| crystal | space group | system | method | result | experiment |
|---|---|---|---|---|---|
| InN (indium nitride) | F-43m, No. 216 | - | PBE0 | calculated widest band gap in the vicinity of the Fermi level 1.124 eV; calculated energy separation between the highest filled and lowest empty states 1.124 eV | band gap = 0.61 eV (zincblende, direct) |
| ScI3 (scandium iodide) | - | substitutional titanium on the scandium site (Ti_{Sc}) in a sheet, 1 out of 8 | N12-SX | calculated widest band gap in the vicinity of the Fermi level 2.507 eV; calculated energy separation between the highest filled and lowest empty states 2.507 eV; total magnetization of the cell 1 μ_B; maximum atom-resolved spin moment 0.872 μ_B | - |
| La5NO2S4 | P-1 | Ge substituting for N, 1 in 4 | HISS | calculated widest band gap in the vicinity of the Fermi level 1.043 eV; calculated energy separation between the highest filled and lowest empty states 0.950 eV; total magnetization of the cell 1 μ_B; maximum atom-resolved spin moment 0.388 μ_B | - |
| AgBi2Se3Cl | P2_1/m, No. 11 | substitutional sulfur on the chlorine site (S_{Cl}), 1 out of 4 | r2SCAN meta-GGA | calculated widest band gap in the vicinity of the Fermi level 0.879 eV; calculated energy separation between the highest filled and lowest empty states 0.000 eV | - |